Computed values

Formula & Symmetry & Case & Functional & Result \\
\hline
tetragonal ordered Sn0.4Si0.6 & I-4m2 & boron at the silicon position (B(Si)) (site 1 of 3), 8.33% B-doped & r2SCAN & lattice parameter a 4.080 Å; unit cell dimension c 29.58 Å; average of the 4 shortest interatomic distances from the doping site 2.227 Å; relative change in volume per atom -4.062 % \\
half-Heusler LuPtSb & F-43m & (110)-oriented surface, 11.4 Å thick film & r2SCAN & work function Φ 3.80 eV \\
orthorhombic barium hafnium sulfide & Cmmm & - & PBEsol & calculated widest band gap in the vicinity of the Fermi level 0.673 eV; calculated highest occupied to lowest unoccupied eigenvalue gap 0.673 eV \\
orthorhombic W5MoAlNi & Pmm2 & - & revTPSS & electronic density of states near the Fermi level (within about 0.4 eV) 0.647 states/eV per atom \\
orthorhombic Pd5Si & Cmcm & antimony at the silicon position (Sb(Si)), substituted fraction x = 1/6 & PBEsol & electronic density of states near the Fermi level (within about 0.4 eV) 0.731 states/eV per atom \\
tetragonal SrTaIr2Al & I-4m2 & - & PET-OMat-S (machine-learned potential) & formation enthalpy -0.61 eV per atom \\
ZrCo3Si2 & C2/m & neutral Zr-on-Co antisite (site 1 of 5), 36-atom cell, from the pure elements & PBEsol & formation energy E_f 2.05 eV \\
PtAg3 & R-3m & - & PBEsol & elastic tensor component C13 101.4 GPa; elastic tensor component C33 237.4 GPa; elastic tensor component C44 32.50 GPa; νH 0.356; longitudinal sound velocity vl (polycrystalline) 4.074 km/s; transverse acoustic velocity vT in polycrystalline form 1.928 km/s \\